- TiNb2MoN4 [P-3m1], -1.5% biaxial strain in the (0001) plane, other dimensions held: PET-OMat-S (machine-learned potential) strain energy Es 10.55 meV/atom, half-trace of the in-plane stress tensor (compression negative) -11.10 GPa
- trigonal AgSbSeTe [P3m1], -2% biaxial strain in the (0001) plane: DFT (PBE) strain energy Es 5.259 meV/atom, half-trace of the in-plane stress tensor (compression negative) -1.589 GPa
- CSi7 [R3], -1.5% uniaxial strain along [11-20]: MACE-MPA-0 (machine-learned potential) strain energy Es 0.840 meV/atom, stress along the uniaxial loading direction (positive for tension) -1.129 GPa
- rhombohedral S₃Se₂Zn₅ [R3m], +3% shear strain between [0001] and [1-100]: PET-OMat-S+D3(BJ) (machine-learned potential) strain energy Es 1.480 meV/atom, shear stress τ 0.765 GPa